Simulation summary

orthorhombic Zn3STe2 (Cmc2_1, no. 36); Stillinger-Weber (force field); Voigt–Reuss–Hill shear modulus: 31.85 GPa; polycrystalline Young's modulus (Hill): 84.75 GPa; Poisson's ratio (Voigt–Reuss–Hill average): 0.330; longitudinal sound velocity v_l (polycrystalline): 4.885 km s⁻¹; transverse elastic wave velocity in the polycrystal: 2.459 km s⁻¹; θ_D from elastic constants: 279.3 K
monoclinic ScBiS2 (C2/c, no. 15), under uniaxial strain of -2.4% in the [010] direction; MACE-MPA-0 (machine-learned potential); mean atomic volume: 24.9 Å^3/atom
triclinic Zn3CdBi2P2N8 (P1, no. 1); r²SCAN (remark: doubtful); hole effective mass (harmonic mean over directions): 0.549 m_0
triclinic CuGeF6 (P-1, no. 2), (001) in-plane biaxial strain of -0.5%; HSE06; minimum optical phonon frequency ω_min at the Γ point (imaginary modes negative): 92.19 cm^-1
rock-salt InAs, uniaxial [110] strain of -4.5%, laterally clamped; r²SCAN; minimum optical phonon frequency ω_min at the Γ point (imaginary modes negative): 102.0 cm^-1
monoclinic HfO2, applied [100]–[010] shear of +3%; r²SCAN; mean nearest-neighbor separation: 2.070 Å; minimum first-shell distance around O: 2.019 Å; distance from O to its farthest first-shell neighbor: 2.280 Å
trigonal GaInAsSb (P3m1, no. 156); PBEsol; minimum optical phonon frequency ω_min at the Γ point (imaginary modes negative): 25.60 cm^-1
tetragonal MgPtCu2 (P4/mmm, no. 123); PBEsol; θ_D from elastic constants: 354.1 K